First-principles data

LAK on r²SCAN geometries gives an O atom (bonded to 3 In and 1 Zn; 2.95 Å from the defect) at an O vacancy holding one H (charge -1; as H on metal; the missing O was bonded to 1 In and 2 Ga; nearest metals Ga at 1.6 Å, In at 1.7 Å, Ga at 2.1 Å, In at 3.5 Å and In at 3.6 Å) in a-InGaZnO (In:Ga:Zn = 4:1:1) (remark: such values missed their lab check; a learned potential made the glass; it may ionize in a larger cell; metals trap two of the electrons, and in HSE06 such forms are almost never as stable as charge +1) a nuclear quadrupole coupling constant C_Q of ¹⁷O of 2.57 MHz.

LAK on r²SCAN geometries predicts that an O atom (bonded to 2 Ga and 2 Zn; 3.11 Å from the defect) at interstitial H (charge +1; as a hydroxyl; nearest metals Ga at 2.3 Å, Zn at 2.4 Å, Ga at 2.5 Å, Ga at 2.5 Å and Zn at 2.6 Å) in amorphous Ga-Zn oxide (Ga:Zn = 2:1) (remark: such values missed their lab check; a learned potential made the glass) has a nuclear quadrupole coupling constant C_Q of ¹⁷O of 1.97 MHz.